orthorhombic SrCu2GeSe4 in No. 23
functional: r²SCAN
field gradient Vzz (Se): 29.4 ×10²¹ V/m²
field gradient's asymmetry (Se): 0.47

monoclinic C6N4S2Cl2 in No. 14
functional: r²SCAN+rVV10
field gradient Vzz (S): 18.5 ×10²¹ V/m²
field gradient's asymmetry (S): 0.26
quadrupole coupling size (S): 31.0 MHz
highest NQR line (S): 15.7 MHz
field gradient Vzz (Cl): 37.0 ×10²¹ V/m²
field gradient's asymmetry (Cl): 0.18

tetragonal RbK2CdH5 in No. 140
functional: r²SCAN
field gradient Vzz (Rb): -2.83 ×10²¹ V/m²
field gradient's asymmetry (Rb): 0.00
quadrupole coupling size (Rb): 9.15 MHz
highest NQR line (Rb): 4.57 MHz
field gradient Vzz (K): -1.51 ×10²¹ V/m²
field gradient's asymmetry (K): 0.26

trigonal Ba2(CN2)F2 in No. 164
functional: r²SCAN
field gradient Vzz (N): 1.25 ×10²¹ V/m²
field gradient's asymmetry (N): 0.00
quadrupole coupling size (N): 0.616 MHz
highest NQR line (N): 0.462 MHz
field gradient Vzz (F): -0.157 ×10²¹ V/m²
field gradient's asymmetry (F): 0.00

hexagonal Ca3ZnGa3Ge2 in No. 189
functional: r²SCAN
field gradient Vzz (Ca): 1.46 ×10²¹ V/m²
field gradient's asymmetry (Ca): 0.69
quadrupole coupling size (Ca): 1.44 MHz
highest NQR line (Ca): 0.293 MHz
field gradient Vzz (Zn): -0.62 ×10²¹ V/m²
field gradient's asymmetry (Zn): 0.00

trigonal KSrYCl6 in No. 163
functional: r²SCAN+rVV10
field gradient Vzz (K): 0.49 ×10²¹ V/m²
field gradient's asymmetry (K): 0.00
quadrupole coupling size (K): 0.715 MHz
highest NQR line (K): 0.357 MHz
field gradient Vzz (Sr): 2.61 ×10²¹ V/m²
field gradient's asymmetry (Sr): 0.00

monoclinic C5H5CuIN3O2 in No. 14
functional: r²SCAN+rVV10
field gradient Vzz (Cu): -4.88 ×10²¹ V/m²
field gradient's asymmetry (Cu): 0.42
quadrupole coupling size (Cu): 26.0 MHz
highest NQR line (Cu): 13.4 MHz
field gradient Vzz (I): 22.5 ×10²¹ V/m²
field gradient's asymmetry (I): 0.97

orthorhombic CoNi2Cu in No. 47
functional: r²SCAN
field gradient Vzz (Co): 1.73 ×10²¹ V/m²
field gradient's asymmetry (Co): 0.42
quadrupole coupling size (Co): 17.6 MHz
highest NQR line (Co): 3.70 MHz
field gradient Vzz (Ni): -1.33 ×10²¹ V/m²
field gradient's asymmetry (Ni): 0.60

Mn2Fe3Cr(PO4)6 in P1
functional: r²SCAN+U
field gradient Vzz (Cr): -5.46 ×10²¹ V/m²
field gradient's asymmetry (Cr): 0.90
quadrupole coupling size (Cr): 19.8 MHz
highest NQR line (Cr): 11.1 MHz

Cs2AgPbF6 in Fm-3m
functional: r²SCAN
field gradient Vzz (Cs): 0.00 ×10²¹ V/m²
field gradient Vzz (F): 10.1 ×10²¹ V/m²
field gradient's asymmetry (F): 0.00

NaCuHfSe2S in Cmcm
functional: r²SCAN
field gradient Vzz (Se): 6.68 ×10²¹ V/m²
field gradient's asymmetry (Se): 0.27
field gradient Vzz (S): 1.43 ×10²¹ V/m²
field gradient's asymmetry (S): 0.89
quadrupole coupling size (S): 2.41 MHz
highest NQR line (S): 1.35 MHz

monoclinic Cu3SiSe2S2 in No. 5
functional: r²SCAN
field gradient Vzz (Si): -0.24 ×10²¹ V/m²
field gradient's asymmetry (Si): 0.77
field gradient Vzz (Se): 22.7 ×10²¹ V/m²
field gradient's asymmetry (Se): 0.15
field gradient Vzz (S): 9.54 ×10²¹ V/m²
field gradient's asymmetry (S): 0.09

monoclinic ScTa2C2 in No. 15
functional: r²SCAN
field gradient Vzz (Sc): -1.36 ×10²¹ V/m²
field gradient's asymmetry (Sc): 0.68
quadrupole coupling size (Sc): 7.21 MHz
highest NQR line (Sc): 1.47 MHz
field gradient Vzz (C): -0.98 ×10²¹ V/m²
field gradient's asymmetry (C): 0.69

Y5Rh2Pt2 in Cmce
functional: r²SCAN
field gradient Vzz (Rh): -7.46 ×10²¹ V/m²
field gradient's asymmetry (Rh): 0.10

monoclinic RhSb2 in No. 14
functional: r²SCAN
field gradient Vzz (Rh): 4.85 ×10²¹ V/m²
field gradient's asymmetry (Rh): 0.89

tetragonal SrAgSb2 in No. 129
functional: r²SCAN+rVV10
field gradient Vzz (Sr): 1.16 ×10²¹ V/m²
field gradient's asymmetry (Sr): 0.00
quadrupole coupling size (Sr): 8.53 MHz
highest NQR line (Sr): 1.42 MHz
field gradient Vzz (Ag): 0.91 ×10²¹ V/m²
field gradient's asymmetry (Ag): 0.00